Calculated properties

InGaZnO4 (amorphous, quench rate = 270 K/ps), Ga atom (bonded to 4 O; 2.78 Å from the defect) at interstitial H (charge -1; as a hydroxyl; nearest metals Ga at 2.2 Å, Ga at 2.3 Å, Ga at 2.6 Å, Zn at 2.7 Å and Ga at 2.8 Å)
functional: r2SCAN
remark: not checked against measurements; a learned potential made the glass; metals trap two of the electrons, and in HSE06 such forms are almost never as stable as charge +1; includes a lasting rearrangement of the glass; without the cell's charged background, about 0.2 eV higher per unit of positive charge; with the core hole its sign may differ
initial-state Ga 1s core-level shift (CLS) from the mean Ga binding energy in the defect-free film: 0.61 eV
initial-state contribution to the Ga 1s binding energy shift, referenced to the same atom with no defect present: 0.30 eV